Q: What does PBEsol ΔSCF on r²SCAN+rVV10 geometries give for a surface O atom (bonded to H and Si, and to Al of the adsorbate; 0.3 Å below the adsorbate-free surface's top heavy atom) beside intact adsorbed AlH3(NEtMe2) on α-cristobalite SiO2(101) with 4.9 single silanols per nm² (coverage 0.61 per nm²) (remark: its lab check passed, but had no case like this)?
A: The binding energy E_b of the oxygen 1s level with respect to the vacuum level of the surface without adsorbates (calibrated to one measured line) is 538.82 eV and the oxygen 1s core-electron binding energy shift (ΔCEBE) from the same level in the substrate is 0.88 eV.

Task: estimate the RPBE ΔSCF on r²SCAN+rVV10 geometries result for a surface O atom (bonded to Ru, and to C of the adsorbate; 0.9 Å above the adsorbate-free surface's top heavy atom) beside intact adsorbed thiophene on Ru(0001), with a quarter layer of O in hcp hollows (2×2) (coverage 0.99 per nm²) (remark: its lab check passed, but had no case like this; partly dissociated, with a bond stretched by over 18%; a bond of the surface opens).
Answer: oxygen 1s electron binding energy below the Fermi level after calibration against a single experimental peak 530.29 eV

Task: estimate the r²SCAN ΔSCF on r²SCAN+rVV10 geometries result for an O atom (bonded to H and C; donating an H bond to O) of intact adsorbed EtCOOH on O(2×1)/Mo(110) with threefold-hollow adsorption at θ_O = 0.5 (coverage = 0.89/nm2) (remark: its lab check passed, but had no case like this).
Answer: oxygen 1s electron binding energy below the Fermi level after calibration against a single experimental peak 533.41 eV

Q: What does r²SCAN ΔSCF on r²SCAN+rVV10 geometries give for a surface O atom (bonded to 3 Hf, and to Hf of the adsorbate; 0.4 Å below the adsorbate-free surface's top heavy atom) beside intact adsorbed HfCl4 on bare m-HfO2(-111) surface (coverage = 0.76/nm2) (remark: its lab check passed, but had no case like this; partly dissociated, with a bond stretched by over 18%)?
A: The binding energy E_b of the oxygen 1s level with respect to the vacuum level of the surface without adsorbates (calibrated to one measured line) is 535.67 eV, the oxygen 1s core-electron binding energy shift (ΔCEBE) from the same level in the substrate is 0.19 eV, the initial-state part of BE(O 1s) − BE(substrate O 1s) is 0.11 eV and the O 1s core-level shift from the substrate line (final-state part only) is 0.08 eV.

Task: estimate the PBEsol ΔSCF on r²SCAN+rVV10 geometries result for an O atom (bonded to C, and to Al of the surface) of intact adsorbed HCHO on a-Al2O3 with OH coverage of 7.2 nm⁻² (coverage = 0.90/nm2) (remark: one small patch, and a learned potential made the glass; the surface is metastable, as it has a lower form; at best metastable, as a reacted form is lower; less sure, as electrons probably drifted into a level that the hole pulls down).
Answer: binding energy E_b of the oxygen 1s level with respect to the vacuum level of the surface without adsorbates (calibrated to one measured line) 539.21 eV and oxygen 1s core-electron binding energy shift (ΔCEBE) from the same level in the substrate 3.17 eV

Q: What does PBEsol ΔSCF on r²SCAN+rVV10 geometries give for a surface O atom (bonded to Zn and Ga, and to C of the adsorbate; 0.5 Å below the adsorbate-free surface's top heavy atom) beside intact adsorbed CO2 on a-InGaZnO4 with OH coverage of 6.9 nm⁻² (coverage = 0.86/nm2) (remark: its lab check passed, but had no case like this; one small patch, and a learned potential made the glass; the surface is metastable, as it has a lower form; at best metastable, as a reacted form is lower; a bond of the surface opens)?
A: The binding energy E_b of the oxygen 1s level with respect to the vacuum level of the surface without adsorbates (calibrated to one measured line) is 536.81 eV and the oxygen 1s core-electron binding energy shift (ΔCEBE) from the same level in the substrate is 2.17 eV.

Q: What does PBEsol ΔSCF on r²SCAN geometries give for an O atom (bonded to 2 Hf at 2.08 to 2.14 Å and 1 Ti at 2.08 Å; 2.5 Å from the defect's centre; 2.0 Å into the monoclinic HfO2(010) from the electrode's outer plane) at an O vacancy (2.0 Å into the monoclinic HfO2(010) from the electrode's outer plane) in a stack of MIM structure with a monoclinic HfO2(010) dielectric, TiN(001) electrodes and 3.7 × 10¹⁴ cm⁻² of excess O (remark: atoms' shifts narrowly missed their lab check; one small model of the interface; a lower structure may be missing; the oxide's binding energies are probably too high)?
A: The O 1s CEBE (zero at E_F, scale calibrated to one measured line) is 530.48 eV.

Task: estimate the r²SCAN ΔSCF on r²SCAN+rVV10 geometries result for an O atom (in ClMoO2; bonded to Mo; one of 2 alike) of the adsorbed product of the step O-H* + MoO2Cl2 → O-MoO2Cl* + HCl on Si(100)-(2×1) with every dimer capped by one OH and one H, the OH groups aligned on one side of the row (coverage = 0.85/nm2) (remark: its lab check passed, but had no case like this; the product may have lower forms; less sure, as electrons probably drifted into a level that the hole pulls down).
Answer: binding energy E_b of the oxygen 1s level with respect to the vacuum level of the surface without adsorbates (calibrated to one measured line) 535.30 eV